DFT results

Within r2SCAN + T-matrix and Boltzmann transport, a Ba-for-C substitution in 4H-SiC (4H polytype, hexagonal (h) C site, charge +2, 2 unpaired electrons, no free-carrier scattering, 1e20 defects/cm³, averaged over directions) (remark: this method missed its lab check on dopants that give free carriers; leaves out scattering by the defect's spin or reorientation) is found to have a κL (300 K, defect mass perturbation only) of 148 W/mK.